Simulation summary

crystal  symmetry  case  functional  mean interatomic distance between titanium and its 7 nearest neighbouring atoms [angstrom]  mean interatomic distance between hafnium and its 7 nearest neighbouring atoms [angstrom]
ordered Hf₀.₅Ti₀.₅Si  #14  superlattice with a 2 + 2 repeat  r²SCAN  2.669  2.709
ZrHfTiPdSi4  Pm  1 + 1 superlattice  PBEsol  2.623  2.755